an adlayer of atomic Si on Mo/Si-terminated tetragonal MoSi2(110), 1.25 nm² cell | optB88-vdW//rev-vdW-DF2 (remark: not checked against measurements; lies above a mixture of thinner and denser layers in rev-vdW-DF2) | average formation energy per adsorbate at a coverage of 5.6 nm⁻², relative to gas-phase SiH₄ and H₂: -0.29 eV | average formation energy per adsorbate at a coverage of 8.0 nm⁻², relative to gas-phase SiH₄ and H₂: -0.26 eV
SiH adlayer on the Mo(111) surface, 1.2 nm² cell | RPBE//rev-vdW-DF2 | average formation energy per adsorbate at a coverage of 13.3 nm⁻², relative to gas-phase SiH₄ and H₂: -0.96 eV | average formation energy per adsorbate at a coverage of 14.1 nm⁻², relative to gas-phase SiH₄ and H₂: -0.87 eV